{"compound": "PbAs2O6", "space_group": "P-31m", "method": "DFT (r2SCAN)", "net spin moment [μ_B/atom]": 0.00}
{"compound": "ordered Sr0.75Ca0.25S", "space_group": "Cmmm", "method": "r2SCAN+rVV10", "net spin moment [μ_B/atom]": 0.00}